Computed values

With r2SCAN, we obtain for the Nowotny–Juza lithium zinc phosphide(2 1 0) surface a surface energy σ of 0.5 J/m².

Calculations on the brownmillerite-type dicalcium aluminate(0 1 0) surface with r2SCAN yield a surface energy σ of 1.6 J/m².

With r2SCAN, we obtain for the (110) surface of cubic perovskite SrCoO3 [Pm-3m] a surface energy σ of 0.9 J/m².

With r2SCAN, we obtain for the (100) surface of RbMg4Sn3 [P4/mmm] a surface energy σ of 0.6 J/m².

With r2SCAN, we obtain for the (11-22) surface of MnVTe3 [P-31c] a surface energy σ of 0.3 J/m².

Calculations on the (21-32) surface of Ba3Sb2P [P-62m] with r2SCAN (remark: may be polar) yield a surface energy σ of 0.6 J/m².

With r²SCAN+rVV10, we obtain for the (110) surface of In2BiP [I-42d] a surface energy σ of 0.6 J/m².

Calculations on the Ta4NiGa(0 0 1) surface [P4/mcc] (no spin) with r2SCAN yield a surface energy σ of 2.9 J/m².

Calculations on the (010) surface of TiCu3 [Pmmn] with r2SCAN yield a surface energy σ of 2.1 J/m².

Calculations on the zinc-blende Ge0.5Si0.5(3 1 1) surface with r2SCAN (remark: may be polar) yield a surface energy σ of 1.5 J/m².

Calculations on the CaMg2As2(10-12) surface [P-3m1] with r2SCAN yield a surface energy σ of 0.8 J/m².

With r2SCAN, we obtain for the Fe6Co(10-14) surface [R-3m] a surface energy σ of 2.7 J/m².